transition-state theory on r²SCAN+rVV10 (no better than guessing on published processes) gives the initial uptake of triethylaluminium after the inhibitor (dimethylamino)trimethylsilane (100 Pa; a full layer wherever it stays) on clean W(110) vs. a-Si3N4, σ(NH2) = 4.3 nm⁻², σ(NH) = 4.3 nm⁻² (precursor gas at 10 Pa) (remark: this method missed its lab check on sticking probabilities; first steps on ideal surfaces, not a film's selectivity; one patch of a glass that a learned potential made; the slab has a lower form; this approach missed its lab check on selectivity; uptake on W(110) is rough) a base-10 logarithm of the uptake rate on W(110) relative to Si3N4 at 150 °C of -6.0 and a base-10 logarithm of the uptake rate on W(110) relative to Si3N4 at 250 °C of -6.1.